Calculated properties

O vacancy in the interfacial region between an amorphous Al<sub>2</sub>O<sub>3</sub> film and the ZnO(11-20) substrate, distance to interface 1 = 1.7 Å, in a-Al<sub>2</sub>O<sub>3</sub>, Al coordination number 3 | HISS (remark: one site in one model; one charge is only metastable; the same calculation in HSE06 missed its lab check) | transition level above valence band of ZnO (+1/0): 3.59 eV